We ran HISS on the W_Hf defect in orthorhombic HfO2 [Pca21, #29] (N↑ − N↓ equivalent to 0 μB at q = +2 and 1 μB at q = +1) and found that its mass-weighted displacement ΔQ between the charge states (+2/+1) is 2.04 amu^½ Å and its largest displacement of an atom between the charge states (+2/+1) is 0.14 Å.